- InN (P63mc) with Si on 2.78% of the In sites (8.9×10²⁰ cm⁻³), periodic array of neutral dopants, at the undoped r2SCAN lattice, no spin-orbit coupling: r2SCAN meta-GGA (remark: not checked against measurements) Fermi level relative to the conduction band minimum in the rigid-band model of the undoped host with the same number of electrons 1.582 eV, g(E_F) of the undoped host in the rigid-band model at equal electron concentration 1.7e+21 per eV per cm³
- cubic BN (F-43m) with Sn on 1.56% of the B sites (1.3×10²¹ cm⁻³), periodic array of neutral dopants, at the undoped r2SCAN lattice, no spin-orbit coupling: HSE06 on r²SCAN geometries (remark: not checked against measurements) Fermi level position with respect to the conduction band edge (E_F − E_c) 0.481 eV
- P42/mnm SnO2 with [I_O] = 1.1×10²¹ cm⁻³ (2.08% of O sites), periodic array of neutral dopants, undoped r2SCAN lattice, site symmetry m, no SOC: r2SCAN meta-GGA (remark: not checked against measurements; another form is close in energy, and other methods may prefer it) Fermi energy above the conduction band edge for jellium doping of the pure host to the same electron density 1.297 eV
- GaP (F-43m) at a substitutional Sn doping level of 7.7×10²⁰ cm⁻³ (Ga-site dopant fraction x = 3.12%), non-SOC calculation, ordered array of neutral impurities, host at its undoped r2SCAN lattice constants: LAK on r²SCAN geometries (remark: not checked against measurements; the sampled k-points may miss some valleys) Fermi energy above the conduction band edge for jellium doping of the pure host to the same electron density 0.211 eV
- ZnSe (F-43m) at a substitutional Cl doping level of 6.9×10²⁰ cm⁻³ (Se-site dopant fraction x = 3.12%), non-SOC calculation, ordered array of neutral impurities, host at its undoped r2SCAN lattice constants: TASK on r²SCAN geometries (remark: not checked against measurements; the sampled k-points may miss some valleys) Fermi level position with respect to the conduction band edge (E_F − E_c) 1.006 eV
- CdTe (F-43m) at a substitutional I doping level of 4.5×10²⁰ cm⁻³ (Te-site dopant fraction x = 3.12%), ordered doping with neutral centers, lattice parameters constrained to undoped r2SCAN+rVV10 values, excluding spin-orbit coupling: r2SCAN meta-GGA (remark: not checked against measurements; the sampled k-points may miss some valleys) Fermi level position with respect to the conduction band edge (E_F − E_c) 0.991 eV
- GaP (F-43m) with Te on 6.25% of the P sites (1.5×10²¹ cm⁻³), periodic array of neutral dopants, at the undoped r2SCAN lattice, no spin-orbit coupling: HSE06 on r²SCAN geometries (remark: not checked against measurements; the sampled k-points may miss some valleys) Fermi energy above the conduction band edge for jellium doping of the pure host to the same electron density 0.354 eV
- In2O3:Br (Ia-3, [Br] = 9.5×10²⁰ cm⁻³, 2.08% of O sites), non-SOC calculation, ordered array of neutral impurities, host at its undoped r2SCAN lattice constants: LAK on r²SCAN geometries (remark: not checked against measurements) Fermi level relative to the conduction band minimum in the rigid-band model of the undoped host with the same number of electrons 1.172 eV, g(E_F) of the undoped host in the rigid-band model at equal electron concentration 1.6e+21 per eV per cm³
- bulk ZnO (P63mc) in which vanadium occupies 6.25% of the zinc positions (impurity density 2.6×10²¹ cm⁻³), non-SOC calculation, ordered array of neutral impurities, host at its undoped r2SCAN lattice constants: LAK on r²SCAN geometries (remark: not checked against measurements) Fermi energy above the conduction band edge for jellium doping of the pure host to the same electron density 1.746 eV
- Zn2SnO4 (P4122) with 12.5% of the Zn sites occupied by Al (3.1×10²¹ cm⁻³), neutral dopants periodically arranged on sites with 6-fold oxygen coordination, undoped lattice constants from r2SCAN, SOC omitted: LAK on r²SCAN geometries (remark: not checked against measurements) Fermi energy above the conduction band edge for jellium doping of the pure host to the same electron density 1.916 eV
- c-ZnS:Br (F-43m) with Br_S on 6.25% of S sites, 1.6×10²¹ cm⁻³, non-SOC calculation, ordered array of neutral impurities, host at its undoped r2SCAN lattice constants: TASK on r²SCAN geometries (remark: not checked against measurements; the sampled k-points may miss some valleys) Fermi energy above the conduction band edge for jellium doping of the pure host to the same electron density 0.990 eV
- In2O3 (Ia-3) with Se on 3.12% of the In sites (9.5×10²⁰ cm⁻³), periodic array of neutral dopants, site beside 6 O, at the undoped r2SCAN lattice, site symmetry 1, no spin-orbit coupling: r2SCAN meta-GGA (remark: not checked against measurements; another form is close in energy, and other methods may prefer it) Fermi energy above the conduction band edge for jellium doping of the pure host to the same electron density 1.212 eV
- Zn2SnO4 (P4122) doped with Ce on 3.12% of the Zn sites (7.7×10²⁰ cm⁻³), neutral dopants periodically arranged on sites with 4-fold oxygen coordination, undoped lattice constants from r2SCAN, SOC omitted: TASK on r²SCAN geometries (remark: not checked against measurements; the relaxation didn't fully converge) Fermi energy above the conduction band edge for jellium doping of the pure host to the same electron density 0.893 eV
- Hf-doped α-Ga2O3 (R-3c) with 3.12% of the Ga sites substituted (1.3×10²¹ cm⁻³), non-SOC calculation, ordered array of neutral impurities, host at its undoped r2SCAN lattice constants: HSE06 on r²SCAN geometries (remark: not checked against measurements) Fermi energy above the conduction band edge for jellium doping of the pure host to the same electron density 1.335 eV
- Nb-doped MgZnO2 (Pmc2₁), 12.5% Nb_Mg, 2.6×10²¹ cm⁻³, neutral dopants arranged periodically in an ordered alloy, fixed undoped r2SCAN cell, without spin-orbit interaction: TASK on r²SCAN geometries (remark: not checked against measurements) Fermi level relative to the conduction band minimum in the rigid-band model of the undoped host with the same number of electrons 1.484 eV, g(E_F) of the undoped host in the rigid-band model at equal electron concentration 3.4e+21 per eV per cm³
- CdTe (F-43m) at a substitutional Br doping level of 9.0×10²⁰ cm⁻³ (Te-site dopant fraction x = 6.25%), ordered doping with neutral centers, lattice parameters constrained to undoped r2SCAN+rVV10 values, excluding spin-orbit coupling: TASK on r²SCAN geometries (remark: not checked against measurements; the Fermi level is uncertain; the sampled k-points may miss some valleys) Fermi level position with respect to the conduction band edge (E_F − E_c) 1.025 eV
- InGaZnO4 (R3m) with W on 4% of the Zn sites (4.9×10²⁰ cm⁻³), crystal with Ga and Zn in separate layers, periodic array of neutral dopants, at the undoped r2SCAN lattice, site symmetry 3m, no spin-orbit coupling: TASK on r²SCAN geometries (remark: not checked against measurements) Fermi level relative to the conduction band minimum in the rigid-band model of the undoped host with the same number of electrons 1.051 eV, g(E_F) of the undoped host in the rigid-band model at equal electron concentration 1.7e+21 per eV per cm³
- 4H-SiC (P63mc) at a substitutional Bi doping level of 7.6×10²⁰/cm³ (1.56% of C lattice sites), uncharged dopants in a regular array, each on a hexagonal site next to 4 silicon atoms, r2SCAN lattice as before doping, 3m symmetry at the dopant, SOC ignored: TASK on r²SCAN geometries (remark: not checked against measurements; another form is close in energy, and other methods may prefer it) Fermi energy above the conduction band edge for jellium doping of the pure host to the same electron density 0.337 eV
- cubic BN (F-43m) with Si on 3.12% of the B sites (2.7×10²¹ cm⁻³), periodic array of neutral dopants, at the undoped r2SCAN lattice, no spin-orbit coupling: r2SCAN meta-GGA (remark: not checked against measurements) Fermi level position with respect to the conduction band edge (E_F − E_c) 0.731 eV
- Sn-substituted GaSb (F-43m, Ga-site dopant fraction 6.25%, dopant concentration 1.1×10²¹ cm⁻³), ordered doping with neutral centers, lattice parameters constrained to undoped r2SCAN+rVV10 values, excluding spin-orbit coupling: TASK on r²SCAN geometries (remark: not checked against measurements) Fermi level relative to the conduction band minimum in the rigid-band model of the undoped host with the same number of electrons 0.700 eV, g(E_F) of the undoped host in the rigid-band model at equal electron concentration 5.5e+21 per eV per cm³
- Zn2SnO4 (P4122) with 6.25% of the Zn sites occupied by In (1.5×10²¹ cm⁻³), periodic supercell, dopant charge state q = 0, site next to 6 O, undoped r2SCAN cell parameters, site point group 2, SOC not included: r2SCAN meta-GGA (remark: not checked against measurements; another form is close in energy, and other methods may prefer it) Fermi level position with respect to the conduction band edge (E_F − E_c) 1.386 eV
- Te-substituted BAs (F-43m, As-site dopant fraction 3.12%, dopant concentration 1.1×10²¹ cm⁻³), non-SOC calculation, ordered array of neutral impurities, host at its undoped r2SCAN lattice constants: HSE06 on r²SCAN geometries (remark: not checked against measurements) Fermi energy above the conduction band edge for jellium doping of the pure host to the same electron density 0.308 eV
- AlP (F-43m) at a substitutional Se doping level of 7.6×10²⁰ cm⁻³ (P-site dopant fraction x = 3.12%), non-SOC calculation, ordered array of neutral impurities, host at its undoped r2SCAN lattice constants: r2SCAN meta-GGA (remark: not checked against measurements) Fermi level relative to the conduction band minimum in the rigid-band model of the undoped host with the same number of electrons 0.352 eV, g(E_F) of the undoped host in the rigid-band model at equal electron concentration 3.8e+21 per eV per cm³
- R3m InGaZnO4 with Ge substituted for 4% of the In atoms (4.9×10²⁰ cm⁻³), ordered uncharged dopants in a crystal with separate gallium and zinc layers, r2SCAN-optimized lattice of the undoped material, spin-orbit effects ignored: r2SCAN meta-GGA (remark: not checked against measurements) Fermi energy above the conduction band edge for jellium doping of the pure host to the same electron density 0.789 eV
- AlSb (F-43m) with Te on 3.12% of the Sb sites (5.4×10²⁰ cm⁻³), periodic array of neutral dopants, at the undoped r2SCAN+rVV10 lattice, no spin-orbit coupling: HSE06 on r²SCAN geometries (remark: not checked against measurements; the sampled k-points may miss some valleys) Fermi energy above the conduction band edge for jellium doping of the pure host to the same electron density 0.188 eV
- InAlP2 in the P-4m2 structure with 3.12% substitution of Al by Si (3.4×10²⁰ cm⁻³), neutral dopants arranged periodically in an ordered alloy, fixed undoped r2SCAN cell, without spin-orbit interaction: r2SCAN meta-GGA (remark: not checked against measurements; the sampled k-points may miss some valleys) Fermi level position with respect to the conduction band edge (E_F − E_c) 0.158 eV
- MgZnO2 (Pmc2₁) containing 6.6×10²⁰ cm⁻³ Ce dopants on Mg sites (Ce occupancy of 3.12% of the Mg sites), neutral dopants arranged periodically in an ordered alloy, fixed undoped r2SCAN cell, without spin-orbit interaction: r2SCAN meta-GGA (remark: not checked against measurements) Fermi energy above the conduction band edge for jellium doping of the pure host to the same electron density 0.754 eV
- H-doped MgZnO2 (Pmc2₁), 3.12% H_O, 1.3×10²¹ cm⁻³, ordered alloy, periodic array of neutral dopants, site beside 2 Mg and 2 Zn, at the undoped r2SCAN lattice, site symmetry m, no spin-orbit coupling: r2SCAN meta-GGA (remark: not checked against measurements; another form is close in energy, and other methods may prefer it; the Fermi level is uncertain) Fermi level position with respect to the conduction band edge (E_F − E_c) 0.778 eV
- BAs (F-43m) with Se on 1.56% of the As sites (5.7×10²⁰ cm⁻³), periodic array of neutral dopants, at the undoped r2SCAN lattice, no spin-orbit coupling: TASK on r²SCAN geometries (remark: not checked against measurements) Fermi level relative to the conduction band minimum in the rigid-band model of the undoped host with the same number of electrons 0.205 eV, g(E_F) of the undoped host in the rigid-band model at equal electron concentration 4.4e+21 per eV per cm³
- GaN:Hf (P6_3mc, N_Hf = 6.1×10²⁰ cm⁻³, substitutional on 1.39% of the Ga sublattice), non-SOC calculation, ordered array of neutral impurities, host at its undoped r2SCAN lattice constants: LAK on r²SCAN geometries (remark: not checked against measurements) Fermi level relative to the conduction band minimum in the rigid-band model of the undoped host with the same number of electrons 0.929 eV, g(E_F) of the undoped host in the rigid-band model at equal electron concentration 1.3e+21 per eV per cm³
- anatase TiO2 (I41/amd) with F on 3.12% of the O sites (1.8×10²¹ cm⁻³), periodic array of neutral dopants, at the undoped r2SCAN lattice, no spin-orbit coupling: TASK on r²SCAN geometries (remark: not checked against measurements) Fermi level relative to the conduction band minimum in the rigid-band model of the undoped host with the same number of electrons 0.431 eV, g(E_F) of the undoped host in the rigid-band model at equal electron concentration 8.7e+21 per eV per cm³
- Si-substituted GaP (F-43m, Ga-site dopant fraction 6.25%, dopant concentration 1.5×10²¹ cm⁻³), non-SOC calculation, ordered array of neutral impurities, host at its undoped r2SCAN lattice constants: HSE06 on r²SCAN geometries (remark: not checked against measurements; the sampled k-points may miss some valleys) Fermi level position with respect to the conduction band edge (E_F − E_c) 0.322 eV